Simulation summary

According to HSE06 on r²SCAN geometries, a Zn atom (bonded to 4 O; 2.86 Å from the defect) at an O vacancy (charge 0; the missing O was bonded to 2 Ga and 1 Zn; nearest metals Ga at 1.7 Å, Ga at 1.8 Å, Zn at 1.9 Å, Zn at 2.9 Å and Zn at 3.6 Å) in reduced-density amorphous InGaZnO₄ (ρ = 5.24 g cm⁻³) (remark: such values missed their lab check; a learned potential made the glass) has a ⁶⁷Zn NQCC (C_Q) of 36.2 MHz.